Calculated properties

Compound, Space group, Theory, Result
U3AgRb2S8, Cm, r2SCAN+rVV10, E_form -1.51 eV/atom
HfAg2Na2Se4, C2/m, HSE06 hybrid DFT, theoretical VBM–CBM gap 1.12 eV
Nb-1212 (NbCu2GdSr2O8), I4/mcm, r2SCAN+U, largest spin magnetic moment in an atom-centered sphere 6.88 μB; avg. spin splitting (VBM − 1 eV to VBM) 0.005 eV; average spin splitting within 1 eV above the conduction band minimum 0.00 eV; energy by which the best altermagnetic configuration is favored over the best non-altermagnetic one 0.0 meV per magnetic atom
ZnPdCaGe2, I-4m2, r2SCAN meta-GGA, "Drude plasma frequency 5.10 eV; Fermi velocity v_F (rms) 8.13 ×10⁵ m/s; ρ_0 × λ 15.8 ×10⁻¹⁶ Ω m²; ω_p,min 4.99 eV; largest principal value of ω_p 5.31 eV; product of resistivity and electron mean free path along the most favourable axis 14.0 ×10⁻¹⁶ Ω m²"
eta-Cu2In, P63/mmc, r2SCAN meta-GGA, N_3d(E_F) of Cu in states/(eV·Cu atom) 0.053; N_5s(E_F) of In in states/(eV·In atom) 0.057; N_5p(E_F) of In in states/(eV·In atom) 0.27
AlFe4Ge, C2/m, r2SCAN meta-GGA, stiffness coefficient c11 189 GPa; stiffness coefficient c12 136 GPa; stiffness coefficient c13 130 GPa; stiffness coefficient c22 277 GPa; stiffness coefficient c23 31.7 GPa; stiffness coefficient c33 303 GPa
Ga4Pt2CaSr, Amm2, r2SCAN meta-GGA, volume-normalized absorption cross section of a small nanosphere in water (400–700 nm) 22 μm²/μm³; volume-normalized absorption cross section of a small nanosphere in water (700–1350 nm) 5.8 μm²/μm³
AlGaPt2Ti2, P-6m2, r2SCAN meta-GGA, G-modulus 61.5 GPa; elastic modulus (E) 165 GPa; lateral contraction ratio ν 0.34; crystal density 10.5 g/cm3; bulk modulus 165 GPa; universal anisotropy index A^U 0.74
Rh3Mn3MgP4, P-6m2, r2SCAN meta-GGA, "occupation n_3d per Mn atom 5.7; manganese 3d band centre (filled states only, Fermi level at zero) -2.86 eV; occupation n_4d per Rh atom 8.3; rhodium 4d band centre (filled states only, Fermi level at zero) -3.49 eV; occupation n_3p per P atom 3.8; phosphorus 3p band centre (filled states only, Fermi level at zero) -4.94 eV"
ZnPtZr, Cmcm, r2SCAN meta-GGA, stiffness coefficient c44 34.0 GPa; stiffness coefficient c55 81.2 GPa; stiffness coefficient c66 69.1 GPa
ZrMo2Al4, I4/mmm, r2SCAN meta-GGA, density of states at the Fermi energy 0.46 per eV per atom
WGdN3, P21/m, r2SCAN meta-GGA, b-axis electron effective mass 0.90 m0; electron effective mass m_e* at 14° to [101] 0.98 m0; electron effective mass m_e* at 7° to [10−1] 1.6 m0
CuNa2P4O12, C2/c, r2SCAN+U, E_form -2.31 eV/atom
Ga2Ag6Sr, P4/mmm, r2SCAN meta-GGA, lightness in the CIE L*a*b* color space 89; redness (a*) 0.00; CIELAB yellow-blue coordinate b* 4; CIELAB chroma 4
Nd2Pt2O7, Fd-3m, r2SCAN meta-GGA, occupation n_5d per Nd atom 1.2; occupied Nd 5d band centre relative to the VBM -3.76 eV; occupation n_5d per Pt atom 7.7; occupied Pt 5d band centre relative to the VBM -3.61 eV; occupation n_2p per O atom 4.9; occupied O 2p band centre relative to the VBM -3.48 eV
PtFr2Po2, Immm, r2SCAN+rVV10, "hole effective mass along [010] 0.44 m0; m_h* (∥ a) 1.1 m0; m*_h,∥c 1.3 m0"
Zn6PdBa, P4/mmm, r2SCAN meta-GGA, "Drude plasma frequency 5.08 eV; Fermi velocity v_F (rms) 6.50 ×10⁵ m/s; ρ_0 × λ 13.4 ×10⁻¹⁶ Ω m²; ω_p,min 3.96 eV; largest principal value of ω_p 5.56 eV; product of resistivity and electron mean free path along the most favourable axis 11.2 ×10⁻¹⁶ Ω m²"
Au2PdSc3, P4/mmm, r2SCAN meta-GGA, N_3d(E_F) of Sc in states/(eV·Sc atom) 0.72; N_4d(E_F) of Pd in states/(eV·Pd atom) 0.18; N_5d(E_F) of Au in states/(eV·Au atom) 0.092
FeZr3Sc3Sb2, P-62m, r2SCAN meta-GGA, total magnetic moment per atom 0.14 μB/atom
CuMg3Sc4, P4/mmm, r2SCAN meta-GGA, average Bader charge of Sc 0.99 e; average Bader charge of Mg -0.57 e; average Bader charge of Cu -2.23 e
AuIn2Ga, R3m, r2SCAN meta-GGA, bare intraband plasma frequency ħω_p 7.52 eV; lowest unscreened intraband plasma energy over electric-field directions 7.19 eV; lowest plasmon energy ħω_pl 11.22 eV; −ε′/ε″ (633 nm) 1.3; solar absorptivity of the opaque material 20 %; visible transmittance T_vis at a film thickness of 10 nm 20 %
Ni4Zr2HfSi4, Immm, r2SCAN meta-GGA, maximum ρλ over the transport axes 76.6 ×10⁻¹⁶ Ω m²
Pd4FeNb, Pmmm, r2SCAN meta-GGA, total magnetic moment per atom 0.00 μB/atom
CsCa(N3)3·H2O, P-1, r2SCAN meta-GGA, occupation n_5p per Cs atom 6.0; occupied Cs 5p band centre relative to the VBM -6.89 eV; occupation n_2p per O atom 5.1; occupied O 2p band centre relative to the VBM -4.44 eV; occupation n_2p per N atom 3.3; occupied N 2p band centre relative to the VBM -4.07 eV